{"compound": "intermetallic Mg8Rh2Au", "space_group": "C2/m", "method": "DFT (r2SCAN)", "ratio of absorption cross-section to particle volume for a small sphere suspended in water at wavelengths of 400 to 700 nm [μm²/μm³]": 18, "ratio of absorption cross-section to particle volume for a small sphere suspended in water at wavelengths of 700 to 1350 nm [μm²/μm³]": 4.8}